Calculated properties

According to r2SCAN+rVV10, YRuGaSb3 (space group P4mm) has a mass per unit volume of 7.54 g cm⁻³, an E_hull (compound itself excluded from the hull) of 128 meV atom⁻¹, a cohesive energy of 4.29 eV/atom and an electronic density of states at the Fermi level N(E_F) of 0.47 per eV per atom.
At the DFT (r2SCAN) level, GdCu3O3 (space group P-4) shows a volume of 13.8 Å³/atom.
According to r2SCAN+rVV10, Zr2SnO6 (space group P21/c) has a formation energy of -3.13 eV/atom.
At the DFT (HSE06) level, Fe2CrVO6 (space group R3) (start: HSE06) shows a HSE06 starting-point band gap for G0W0 of 2.01 eV.
At the DFT (r2SCAN) level, Y3IrO6 (space group R-3) shows an elastic shear modulus of 37 GPa and an E-modulus of 99 GPa.
At the DFT (r2SCAN) level, FeNi2Au (space group P-1) (remark: the magnetic order is undecided) shows a largest site-resolved magnetic moment of 3.19 Bohr magnetons, a spontaneous magnetization of 1.03 T, an absolute value of the spin polarization at E_F of 46 % and a ferromagnetic stabilization energy relative to the lowest competing magnetic order of 0.0 meV per magnetic atom.
At the r2SCAN+rVV10 level, MgZr2SnO6 (space group R-3) shows a magnetic moment of 0.00 μB/atom.
According to PBEsol+DMFT at 600 K with a fixed double counting, LiMgNi2Ti8N12 (space group C2/m) (double counting: fixed, bands: pbesol, kelvin: 600) has a proportion of states on the magnetic ions at the poorer edge of the DMFT band gap, defined as 0 if the gap is absent or set by a broad band of 0.00 %.